DFT results

FePt3Ga in C2/c, (100) surface, 4.4 Å film by r²SCAN+rVV10 → WF 5.0 eV
Sc4C2SSe in P-6m2, (11-20) surface, 8.6 Å film by HSE06 → IP 4.6 eV
Al6CaPt4 in P-6m2 by HSE06 → density of states within about 0.4 eV of the Fermi energy 0.315 states/eV per atom
AgLa6Mg5 in Cmmm by r2SCAN → density of states within about 0.4 eV of the Fermi energy 0.995 states/eV per atom